Compound & Space group & Method & Formation energy from the elements [eV/atom] & experimental value \\
\hline
NiAl2O4 & Imma & r²SCAN+U & -2.73 & NiAl2O4 (cubic, Fd-3m): formation enthalpy = -1939 kJ/mol, or -2.871 eV/atom (298 K) \\
CdWN2 & No. 194 & r²SCAN & -0.18 & - \\
Cu2ZrSeS2 & No. 12 & r²SCAN & -0.98 & - \\
Sb2I2F11 & No. 5 & r²SCAN+rVV10 & -2.12 & - \\
Ba6RhPt2 & No. 58 & r²SCAN & -0.54 & - \\
GeSeS & No. 14 & r²SCANh & -0.37 & - \\
PbAl2O4 & No. 40 & r²SCAN & -2.71 & - \\
DyMgPd & No. 189 & r²SCAN & -0.70 & - \\
ZnCN2 & No. 131 & HSE & -0.04 & - \\
Fe15GaGe4 & No. 123 & r²SCAN & -0.09 & - \\
Ag6(TeO6)(O2) & No. 148 & r²SCAN & -0.38 & - \\
CuGePS & No. 160 & r²SCANh & -0.31 & - \\
Ca6N3IBr2 & No. 164 & r²SCAN & -1.55 & - \\
quadruple perovskite CaCu3Ti4O12 & - & r²SCAN & -2.58 & - \\
Ba2ScSbO6 & Fm-3m & r²SCAN+U & -3.04 & - \\
zincblende ZnSe & No. 216 & r²SCAN & -0.85 & formation enthalpy = -163 kJ/mol (298 K) \\
BiTiO4 & No. 2 & r²SCAN & -2.19 & - \\
Ca4Zn2N & I41/amd & r²SCAN & -0.48 & - \\
sulfoapatite Ba10(PO4)6S & - & r²SCAN & -3.10 & - \\
CaMgSiO4 olivine & - & r²SCAN & -3.22 & formation enthalpy = -2262.7 kJ/mol (monticellite, 298.15 K) \\
PuSbTe & No. 129 & r²SCAN & -1.15 & - \\
La4P3Br & No. 65 & r²SCAN & -1.86 & - \\
Nb6GaC4 & No. 194 & r²SCAN & -0.63 & - \\
Mg2VN3 & No. 36 & r²SCAN & -1.16 & - \\